{"formula": "LiSiB", "sg": "F-43m", "xc": "HSE06", "E_form [eV atom⁻¹]": 0.24}
{"formula": "CsAg3S2", "sg": "P63/mmc", "xc": "HSEsol", "theoretical VBM–CBM gap [eV]": 2.36}